DFT results

orthorhombic ScZr₄Mg (No. 65) by PBEsol => formation energy 0.04 eV per atom
rhombohedral C₅N₄ (No. 161), at a pressure of 1 GPa by MACE-MPA-0+D3(BJ) (machine-learned potential) (remark: without LO-TO splitting) => highest Γ-point phonon frequency 2304 cm-1